DFT results

Crystal & System & Functional & Remark & Result \\
\hline
an O vacancy in amorphous In-Ga-Zn oxide (In:Ga:Zn = 5:1:6) & 162-atom sample no. 2 & HSE06 + transition-state theory with r2SCAN prefactors & a learned potential made the glass; not checked against measurements; corrected for the glass's own relaxation & log10 of the diffusion pre-exponential factor D$_0$ in cm²/s, charge state +2, 100 to 400 °C -0.1 \\
hydrogen interstitial (H_i) in amorphous In-Ga oxide with In:Ga = 1:2 & number of atoms: 180, sample index: 5 & HISS + transition-state theory with r2SCAN prefactors & a learned potential made the glass; the activation energy is too high, to judge by measurements & log10 of the diffusion pre-exponential factor D$_0$ in cm²/s, charge state +1, 100 to 400 °C -0.8 \\
hydrogen interstitial (H_i) in amorphous In-Ga oxide with In:Ga = 3:1 & number of atoms: 180, sample index: 1 & HSE06 + transition-state theory with r2SCAN prefactors & a learned potential made the glass; the activation energy is too high, to judge by measurements & log10 of the diffusion pre-exponential factor D$_0$ in cm²/s, charge state +1, 100 to 400 °C -1.2 \\